DFT results

FeNbO4 (C2/m, No. 12), (100)-oriented surface, top layer O, then Nb by r2SCAN+U → vertical relaxation of surface oxygen (negative towards the centre of the slab) -0.30 angstrom
TaWB (Cmcm, No. 63), (001)-oriented surface, top layer half a layer of TaWB, then TaWB by r²SCAN → vertical relaxation of surface tungsten (negative towards the centre of the slab) -0.19 angstrom, vertical relaxation of surface boron (negative towards the centre of the slab) -0.19 angstrom, vertical relaxation of surface tantalum (negative towards the centre of the slab) -0.16 angstrom
Li2BaMg2Si2 (R-3m), (01-12) surface, ending in half a plane of Ba over Li by r²SCAN → vertical relaxation of surface barium (negative towards the centre of the slab) -0.27 angstrom
fluorite-type PbF2, (110)-oriented surface, top layer half a layer of PbF2, then PbF2 by r²SCAN → vertical relaxation of surface lead (negative towards the centre of the slab) -0.16 angstrom, vertical relaxation of surface fluorine (negative towards the centre of the slab) -0.22 angstrom
ZnO (P63mc, No. 186), (10-10)-oriented surface, top layer half a layer of ZnO, then ZnO by r²SCAN → vertical relaxation of surface zinc (negative towards the centre of the slab) -0.43 angstrom, vertical relaxation of surface oxygen (negative towards the centre of the slab) -0.07 angstrom
CuInGeSe4 (I-4), (100) surface, ending in half a plane of Se over half a plane of Se and CuInGe by r2SCAN+rVV10 → vertical relaxation of surface selenium (negative towards the centre of the slab) -0.01 angstrom
Ba5Bi3O (I4/mcm), (100) surface, ending in 2 Ba over Bi by r2SCAN+rVV10 → vertical relaxation of surface barium (negative towards the centre of the slab) -0.06 angstrom
BaCa4Cu2N4 (P4/ncc, No. 130), (001)-oriented surface, top layer 4 Ca, then 4 N by r²SCAN → vertical relaxation of surface calcium (negative towards the centre of the slab) -0.01 angstrom